Simulation summary

With PBEsol, we obtain for MgC2 (P42/mnm) a volume of 13 Å³ per atom. With HSE12+SOC, we obtain for W5NbRh2 (P-4m2) a theoretical band gap of 0.0 eV. With HSE06, we obtain for orthorhombic Sc-Ti-Pd compound Sc$_2$TiPd$_3$ (Cmmm) a theoretical band gap of 0.0 eV. Calculations on cubic barium oxide (BaO) (F$\bar{4}$3m) with r²SCAN-L yield a volume of 26 Å³ per atom. With HSE06, we obtain for tetragonal magnesium mercury selenide (MgHgSe$_2$) (I$\bar{4}$2d) (uniaxial strain ε = +2% along [001]) a lattice constant a of 5.995 Å, a lattice constant c of 12.44 Å, a density of 5.690 g/cm³, a mean distance to the nearest neighbour of 2.606 Å, a shortest distance from Se to its first shell of neighbours of 2.582 Å and a longest distance from Se to its first shell of neighbours of 2.677 Å. Calculations on RuCd2 (I4/mcm) with GAM yield a volume of 20 Å³ per atom. Calculations on rhombohedral V-Sn compound VSn (R$\bar{3}$m) with WC yield a theoretical band gap of 0.0 eV. Calculations on orthorhombic W-Ru-Cu compound W$_2$Ru$_3$Cu$_3$ (Amm2) with LDA (remark: doubtful: it includes the strain energy of another functional's geometry) yield an energy of formation of 0.2 eV per atom. With r2SCAN, we obtain for rhombohedral Ba-Sr-Cu-Ga compound BaSrCuGa (R3m) (remark: doubtful) a Drude plasma energy (along c) of 0.902 eV and a resistivity times mean free path, ρλ (along c) of 101.4 10⁻¹⁶ Ω m². Calculations on tetragonal Ba-Mg-Al compound BaMgAl (I4/mmm) (uniaxial strain ε = -1% along [110]) with HSE06 (remark: without LO-TO splitting) yield a top optical phonon of 288 cm⁻¹. With r2SCAN, we obtain for rhombohedral tantalum niobium carbide (TaNb$_3$C$_3$) (R3m) an energy of formation of -0.7 eV per atom. Calculations on Na2Cu2ZrTe4 (C2/m) with r2SCAN (remark: without LO-TO splitting) yield a top optical phonon of 194 cm⁻¹.